r2SCAN+rVV10 run on CdI2-type CoBr₂ finished: B0 = 26 GPa [observed: bulk modulus 24.9 GPa]